DFT results

tetragonal WSi2 [I4/mmm], -3.6% biaxial strain in the (001) plane
functional: GGA-PBEsol
a: 3.089 Å
c: 7.941 Å
volumetric mass density: 10.52 g cm⁻³
average nearest-neighbor distance: 2.553 Å
minimum first-shell coordination distance d_min of W: 2.553 Å
maximum first-shell W–neighbour separation r_max: 2.649 Å
experiment: unstrained WSi2 (C11, I4/mmm): a = 3.211, c = 7.868 Å; unstrained WSi2 (tetragonal, I4/mmm): density 9.87 g/cm³ (theoretical density)